Simulation summary

Formula; Space group; System; Theory; Remark; Formation energy [eV]
Sr2BiF2; I4/mmm, no. 139; neutral interstitial Bi, relative to the pure elements, supercell of 25 atoms; HSE; doubtful: it includes the strain energy of another functional's geometry; 2.30
HfPd2Au; P4/mmm, no. 123; neutral antisite Pd on the Hf sublattice, relative to the pure elements, supercell of 32 atoms; GGA-PBEsol; -; 1.73
Ga3NAs2; C2221; neutral As vacancy (site 2 of 2), 24-atom cell, from the pure elements; LDA; doubtful: it includes the strain energy of another functional's geometry; 2.53
Co2NiAgAl4; Cmmm, no. 65; neutral antisite Al on the Ni sublattice, relative to the pure elements, supercell of 32 atoms; r2SCAN+rVV10; -; 1.86
ZnInF5; C2/c, no. 15; neutral antisite In on the Zn sublattice, relative to the pure elements, supercell of 28 atoms; r²SCAN; -; 1.30
Ti2VGe2; P4/mbm; neutral Ge-on-V antisite, 30-atom cell, from the pure elements; GGA-PBEsol; -; 1.50
BaOsBiO6; P312, no. 149; neutral missing O atom, relative to the pure elements, supercell of 27 atoms; HSE; doubtful: it includes the strain energy of another functional's geometry; 0.09
MgZn6Se5Te2; R3m; neutral Se vacancy (site 5 of 5), 42-atom cell, from the pure elements; OFR2; doubtful: it includes the strain energy of another functional's geometry; 4.01
FeCoPdNi; P4mm; neutral Co-on-Pd antisite, 32-atom cell, from the pure elements; r²SCAN; doubtful: it includes the strain energy of another functional's geometry; -0.23
Cs2TlMnCl6; Fm-3m; neutral Mn vacancy, 40-atom cell, from the pure elements; r²SCAN; -; 3.53
Mg3Pd12Ag; P4/mmm, no. 123; neutral missing Mg atom (site 1 of 2), relative to the pure elements, supercell of 32 atoms; r2SCAN+D3(BJ)-ATM; -; 3.27
Co3Ni5; Pmm2; neutral Co-on-Ni antisite (site 5 of 5), 32-atom cell, Co-rich; LDA; doubtful: it includes the strain energy of another functional's geometry; 0.00